Simulation summary

Q: What does DFT-r2SCAN give for TbBO3 [R-3c]?
A: The bulk modulus is 151 GPa.

Q: What does DFT-r2SCAN give for Sr18PdTi6Ge2O36 [Fmmm, orthorhombic]?
A: The bulk modulus is 136 GPa.